First-principles data

[HSE06@PBE] KO3Cl (space group No. 62), (100)-oriented surface, thickness t = 6.9 Å: ionization potential = 7.71 eV